PtCuSb2 (P-3m1)
functional: PBEsol
crystal density: 10.51 g/cm3
mean nearest-neighbor separation: 2.668 Å
lattice constant a: 4.195 Å
unit-cell edge length c: 5.207 Å
mean bond length between the Pt site and its 8 nearest neighbours: 2.700 Å

LaCuS2 (Pmma)
functional: PBEsol
lowest q = 0 optical phonon frequency ν_opt (minus sign if imaginary): 26.76 cm-1